Computed values

compound, symmetry, system, theory, result
MnNi6Ir, Fm-3m, element: Ir, DFT (r2SCAN), E_surf for the lowest-energy termination of the most easily formed face 2.04 J/m^2
W42Tc6Si11, P4mm, element: Si, DFT (r2SCAN), "E_surf for the lowest-energy termination of the most easily formed face 2.76 J/m^2; Φ (lowest-energy face, lowest-energy termination) 5.12 eV; proportion of silicon on the lowest-energy crystal face as viewed from above 91 %"
tetragonal Hf₁₂BaSe₈, P4/mmm, -, DFT (r2SCAN), "E_surf for the lowest-energy termination of the most easily formed face 0.17 J/m^2; Φ (lowest-energy face, lowest-energy termination) 3.93 eV"
monoclinic GaAc₂LaN₃, P2₁, -, DFT (r2SCAN), "E_surf for the lowest-energy termination of the most easily formed face 0.59 J/m^2; Φ (lowest-energy face, lowest-energy termination) 1.35 eV"
Ba3MgAu4, Cmcm, -, DFT (r2SCAN), "E_surf for the lowest-energy termination of the most easily formed face 0.36 J/m^2; Φ (lowest-energy face, lowest-energy termination) 2.14 eV"
orthorhombic Nb₂ThC₃, Immm, -, DFT-PBEsol, E_surf for the lowest-energy termination of the most easily formed face 1.81 J/m^2
tetragonal W₂PaBaN₆, P4/mmm, -, DFT (r2SCAN), "E_surf for the lowest-energy termination of the most easily formed face 0.47 J/m^2; Φ (lowest-energy face, lowest-energy termination) 1.08 eV"
hexagonal CrBa₃N₃, P6₃/m, -, DFT (r2SCAN), "E_surf for the lowest-energy termination of the most easily formed face 0.50 J/m^2; Φ (lowest-energy face, lowest-energy termination) 2.41 eV"
tetragonal PdNi₈Nb₃, I4/mmm, element: Pd, DFT (r2SCAN), "E_surf for the lowest-energy termination of the most easily formed face 2.18 J/m^2; Φ (lowest-energy face, lowest-energy termination) 4.86 eV; proportion of palladium on the lowest-energy crystal face as viewed from above 80 %"
tetragonal Sn₃Co₈Mn₃BaSb₂, P4/mmm, -, DFT (r2SCAN), "E_surf for the lowest-energy termination of the most easily formed face 0.43 J/m^2; Φ (lowest-energy face, lowest-energy termination) 1.90 eV"
rhombohedral HfErN₂, R3̄m, -, DFT (r2SCAN), "E_surf for the lowest-energy termination of the most easily formed face 1.51 J/m^2; Φ (lowest-energy face, lowest-energy termination) 1.70 eV"
orthorhombic Ca₃Si₄B₁₂, Cmmm, element: Si, DFT (r2SCAN), E_surf for the lowest-energy termination of the most easily formed face 1.02 J/m^2
tetragonal HfZnBa₂GeO₃, P4/nmm, -, DFT (r2SCAN), E_surf for the lowest-energy termination of the most easily formed face 0.45 J/m^2
cubic AlSc₃, Pm3̄m, element: Al, DFT (r2SCAN), E_surf for the lowest-energy termination of the most easily formed face 1.25 J/m^2
orthorhombic MgSb₂, Immm, -, r2SCAN+rVV10, "E_surf for the lowest-energy termination of the most easily formed face 0.47 J/m^2; Φ (lowest-energy face, lowest-energy termination) 4.41 eV"
hexagonal Sc₄SbS₃, P6₃/mmc, -, DFT (r2SCAN), "E_surf for the lowest-energy termination of the most easily formed face 0.76 J/m^2; Φ (lowest-energy face, lowest-energy termination) 4.02 eV"
cubic Nb₆Hf₁₀C₁₅, Im3̄m, -, DFT (r2SCAN), "E_surf for the lowest-energy termination of the most easily formed face 1.72 J/m^2; Φ (lowest-energy face, lowest-energy termination) 3.58 eV"
monoclinic La₆AsS₅, C2/m, -, DFT-PBEsol, "E_surf for the lowest-energy termination of the most easily formed face 0.68 J/m^2; Φ (lowest-energy face, lowest-energy termination) 2.40 eV"
orthorhombic W₄BaN₆, Pmm2, -, r2SCAN+rVV10, E_surf for the lowest-energy termination of the most easily formed face 1.10 J/m^2
tetragonal Sr₅O₄, P4/nmm, -, r2SCAN+rVV10, E_surf for the lowest-energy termination of the most easily formed face 0.20 J/m^2
orthorhombic Ni₂BaB₂, Cmcm, -, DFT-PBEsol, "E_surf for the lowest-energy termination of the most easily formed face 0.39 J/m^2; Φ (lowest-energy face, lowest-energy termination) 2.77 eV"
Cs2Ba4Sc20Hf2Ge6N17, I4/mmm, -, DFT (r2SCAN), "E_surf for the lowest-energy termination of the most easily formed face 0.05 J/m^2; Φ (lowest-energy face, lowest-energy termination) 0.95 eV"
orthorhombic Ir₃W₅Nb₈, Pmmm, element: Ir, DFT (r2SCAN), "E_surf for the lowest-energy termination of the most easily formed face 2.34 J/m^2; Φ (lowest-energy face, lowest-energy termination) 4.57 eV; proportion of iridium on the lowest-energy crystal face as viewed from above 53 %"
Sc5Se6, C2/m, -, DFT (r2SCAN), "E_surf for the lowest-energy termination of the most easily formed face 0.50 J/m^2; Φ (lowest-energy face, lowest-energy termination) 3.36 eV"